| formula | symmetry | method | result |
|---|---|---|---|
| AgNi9V2 | P4/mmm | r2SCAN | imaginary part of the dielectric constant due to interband transitions at 3 eV 15; imaginary part of the dielectric constant due to interband transitions at 5 eV 6.1 |
| GaCuMg2 | Cmcm | r2SCAN | imaginary part of the dielectric constant due to interband transitions at 3 eV 12; imaginary part of the dielectric constant due to interband transitions at 5 eV 3.2 |
| Mg5La | P6/mmm | r2SCAN | imaginary part of the dielectric constant due to interband transitions at 3 eV 10; imaginary part of the dielectric constant due to interband transitions at 5 eV 2.1 |
| AlAu4Cu2Sb | R-3m | r2SCAN | imaginary part of the dielectric constant due to interband transitions at 0.5 eV 89; imaginary part of the dielectric constant due to interband transitions at 0.75 eV 74; imaginary part of the dielectric constant due to interband transitions at 1 eV 51; imaginary part of the dielectric constant due to interband transitions at 1.25 eV 32; imaginary part of the dielectric constant due to interband transitions at 1.5 eV 26; imaginary part of the dielectric constant due to interband transitions at 2 eV 14 |
| CuSc2Sb | Amm2 | r2SCAN | imaginary part of the dielectric constant due to interband transitions at 0.5 eV 31; imaginary part of the dielectric constant due to interband transitions at 0.75 eV 19; imaginary part of the dielectric constant due to interband transitions at 1 eV 15; imaginary part of the dielectric constant due to interband transitions at 1.25 eV 18; imaginary part of the dielectric constant due to interband transitions at 1.5 eV 16; imaginary part of the dielectric constant due to interband transitions at 2 eV 12 |
| TiNiRhIn | I-4m2 | r2SCAN | imaginary part of the dielectric constant due to interband transitions at 0.5 eV 41; imaginary part of the dielectric constant due to interband transitions at 0.75 eV 30; imaginary part of the dielectric constant due to interband transitions at 1 eV 29; imaginary part of the dielectric constant due to interband transitions at 1.25 eV 28; imaginary part of the dielectric constant due to interband transitions at 1.5 eV 29; imaginary part of the dielectric constant due to interband transitions at 2 eV 26 |
| Ga2AuBa2 | C2/c | r2SCAN | imaginary part of the dielectric constant due to interband transitions at 0.5 eV 36; imaginary part of the dielectric constant due to interband transitions at 0.75 eV 37; imaginary part of the dielectric constant due to interband transitions at 1 eV 31; imaginary part of the dielectric constant due to interband transitions at 1.25 eV 23; imaginary part of the dielectric constant due to interband transitions at 1.5 eV 21; imaginary part of the dielectric constant due to interband transitions at 2 eV 16 |
| InAg2Mg3 | P4/mmm | r2SCAN | imaginary part of the dielectric constant due to interband transitions at 0.5 eV 44; imaginary part of the dielectric constant due to interband transitions at 0.75 eV 43; imaginary part of the dielectric constant due to interband transitions at 1 eV 63; imaginary part of the dielectric constant due to interband transitions at 1.25 eV 44; imaginary part of the dielectric constant due to interband transitions at 1.5 eV 27; imaginary part of the dielectric constant due to interband transitions at 2 eV 14 |
| Ti2Te | I4/mmm | r2SCAN | imaginary part of the dielectric constant due to interband transitions at 0.5 eV 26; imaginary part of the dielectric constant due to interband transitions at 0.75 eV 20; imaginary part of the dielectric constant due to interband transitions at 1 eV 16; imaginary part of the dielectric constant due to interband transitions at 1.25 eV 22; imaginary part of the dielectric constant due to interband transitions at 1.5 eV 24; imaginary part of the dielectric constant due to interband transitions at 2 eV 23 |
| Pt9ZnSb2 | P4/mmm | r2SCAN | imaginary part of the dielectric constant due to interband transitions at 0.5 eV 23; imaginary part of the dielectric constant due to interband transitions at 0.75 eV 23; imaginary part of the dielectric constant due to interband transitions at 1 eV 22; imaginary part of the dielectric constant due to interband transitions at 1.25 eV 22; imaginary part of the dielectric constant due to interband transitions at 1.5 eV 34; imaginary part of the dielectric constant due to interband transitions at 2 eV 37 |
| Sn2PtSc2 | C2/m | r2SCAN | imaginary part of the dielectric constant due to interband transitions at 3 eV 14; imaginary part of the dielectric constant due to interband transitions at 5 eV 9.5 |
| Al2Y2GeSi | Amm2 | r2SCAN | imaginary part of the dielectric constant due to interband transitions at 0.5 eV 20; imaginary part of the dielectric constant due to interband transitions at 0.75 eV 22; imaginary part of the dielectric constant due to interband transitions at 1 eV 29; imaginary part of the dielectric constant due to interband transitions at 1.25 eV 25; imaginary part of the dielectric constant due to interband transitions at 1.5 eV 23; imaginary part of the dielectric constant due to interband transitions at 2 eV 21 |
| PrIr3B2 | P6/mmm | r2SCAN | imaginary part of the dielectric constant due to interband transitions at 3 eV 16; imaginary part of the dielectric constant due to interband transitions at 5 eV 11 |
| La6P5S | C2/m | r²SCAN+rVV10 | imaginary part of the dielectric constant due to interband transitions at 3 eV 6.2; imaginary part of the dielectric constant due to interband transitions at 5 eV 7.2 |
| Al3Y | P63/mmc | r2SCAN | imaginary part of the dielectric constant due to interband transitions at 3 eV 21; imaginary part of the dielectric constant due to interband transitions at 5 eV 7.7 |
| TiMnRhIr | F-43m | r2SCAN | imaginary part of the dielectric constant due to interband transitions at 0.5 eV 48; imaginary part of the dielectric constant due to interband transitions at 0.75 eV 45; imaginary part of the dielectric constant due to interband transitions at 1 eV 43; imaginary part of the dielectric constant due to interband transitions at 1.25 eV 32; imaginary part of the dielectric constant due to interband transitions at 1.5 eV 33; imaginary part of the dielectric constant due to interband transitions at 2 eV 22 |
| ZnAg3Ca2 | Cm | r2SCAN | imaginary part of the dielectric constant due to interband transitions at 0.5 eV 65; imaginary part of the dielectric constant due to interband transitions at 0.75 eV 39; imaginary part of the dielectric constant due to interband transitions at 1 eV 27; imaginary part of the dielectric constant due to interband transitions at 1.25 eV 22; imaginary part of the dielectric constant due to interband transitions at 1.5 eV 18; imaginary part of the dielectric constant due to interband transitions at 2 eV 13 |
| Ta2Pd9Sn | P4/mmm | r2SCAN | imaginary part of the dielectric constant due to interband transitions at 3 eV 22; imaginary part of the dielectric constant due to interband transitions at 5 eV 7.8 |
| In3Zn4MgLa2 | P-4m2 | r2SCAN | imaginary part of the dielectric constant due to interband transitions at 0.5 eV 55; imaginary part of the dielectric constant due to interband transitions at 0.75 eV 30; imaginary part of the dielectric constant due to interband transitions at 1 eV 25; imaginary part of the dielectric constant due to interband transitions at 1.25 eV 26; imaginary part of the dielectric constant due to interband transitions at 1.5 eV 21; imaginary part of the dielectric constant due to interband transitions at 2 eV 21 |
| Ni4GeB | C2/c | r2SCAN | imaginary part of the dielectric constant due to interband transitions at 3 eV 9.9; imaginary part of the dielectric constant due to interband transitions at 5 eV 8.4 |
| CuSc2 | Cmcm | r2SCAN | imaginary part of the dielectric constant due to interband transitions at 3 eV 8.7; imaginary part of the dielectric constant due to interband transitions at 5 eV 6.9 |
| Ga2MgSc3 | P-3m1 | r2SCAN | imaginary part of the dielectric constant due to interband transitions at 3 eV 12; imaginary part of the dielectric constant due to interband transitions at 5 eV 8.5 |
| GaIr4Y4 | C2/m | r2SCAN | imaginary part of the dielectric constant due to interband transitions at 0.5 eV 60; imaginary part of the dielectric constant due to interband transitions at 0.75 eV 40; imaginary part of the dielectric constant due to interband transitions at 1 eV 33; imaginary part of the dielectric constant due to interband transitions at 1.25 eV 29; imaginary part of the dielectric constant due to interband transitions at 1.5 eV 27; imaginary part of the dielectric constant due to interband transitions at 2 eV 18 |
| ScTi5Ru6 | Immm | r2SCAN | imaginary part of the dielectric constant due to interband transitions at 3 eV 28; imaginary part of the dielectric constant due to interband transitions at 5 eV 14 |